DFT results

* amorphous In-Zn-O with In:Zn = 5:1, O atom (bonded to 2 In and 2 Zn; 3.88 Å from the defect) at interstitial H (charge -1; as a hydroxyl; nearest metals Zn at 2.5 Å, In at 2.6 Å, In at 2.6 Å, In at 2.7 Å and In at 3.1 Å): HSE06 on r²SCAN geometries (remark: such values missed their lab check; a learned potential made the glass; it may ionize in a larger cell; metals trap two of the electrons, and in HSE06 such forms are almost never as stable as charge +1; includes a lasting rearrangement of the glass) nuclear quadrupole coupling constant C_Q of ¹⁷O 3.86 MHz
* BN (F-43m), O on N's site next to a vacancy of B, charge +1, spin 3/2, about C3v symmetry, nucleus: B with 4 N at 1.56 Å, 3.82 Å from the atom with the most spin, mean of 6 alike: HSE (remark: a state with opposed spins is lower; not HSE06's ground state) ¹¹B nuclear quadrupole coupling eQV_zz/h 0.08 MHz, Voronoi spin population of the atom 0.005 electrons, s-orbital spin population in the atom's PAW sphere 0.001 electrons, p contribution to the site's PAW-sphere spin magnetisation 0.004 electrons
* bilayer of GaSe-type GaInS2 (S-In-Ga-S from the bottom) on PtSe2 in AbC BccB stacking, stacking listed bottom to top, anions in uppercase, layers strained to a common in-plane lattice constant: HSE06 on r²SCAN+rVV10 geometries (remark: not checked against measurements) theoretical band gap 1.96 eV
* reaction Al(C₂H₅)₃* → Al(C₂H₅)₂* + C₂H₅* on Al-terminated θ-CuAl₂(001) precovered with 1.1 hfac per nm², 1.83 nm² cell, hfac: hexafluoroacetylacetonate: rev-vdW-DF2 (remark: the surface itself rearranges) d(Al–C) at the transition state for the bond being cleaved 3.16 Å, magnitude of the imaginary frequency at the transition state in the rigid-slab approximation 27 cm⁻¹, zero-point vibrational energy correction to the forward reaction barrier 0.01 eV
* bare (110) surface of NiAl, ordered monolayer of the thiol C12H26S (R-SH → RS* + ½ H2, R = dodecyl), areal density 4.33 nm⁻², 1-molecule supercell: r²SCAN+rVV10 on rev-vdW-DF2 geometries (remark: this kind of calculation missed its lab check; such changes were mostly too negative) work function change upon coating -1.41 eV
* the reactant complex of the gas-phase protolysis MoHCp2(OH) + H2O → MoCp2(OH)2 + H2, singlet: ωB97X-D3(BJ) entropy relative to the separated reactants at 298 K and 1 bar -125.0 J/(mol K), Hirshfeld fragment charge (first reactant) 0.11 e
* NH₃* → NH₂* + H*, Ru(101̄5), 2.4 Me-amd nm⁻² precoverage, 1.69 nm² cell, Me-amd: N,N'-dimethylacetamidinate: rev-vdW-DF2 (remark: this method missed its lab check on clean surfaces' barriers) barrier height from the adsorbed reactant to the transition state 1.13 eV, transition-state energy relative to the separately adsorbed products 1.58 eV
* Ir (#225), brittle cleavage on a (111) plane containing an interstitial hydrogen layer, hydrogen sheet concentration 5.21/nm², equivalent to 1 in every 3 primitive planar cells, neutral supercell, split at an interlayer distance of 2.22 Å: RPBE on rescaled r²SCAN geometries (remark: not checked against measurements) Griffith work of fracture after relaxation (both fracture surfaces together) 2.95 J m-2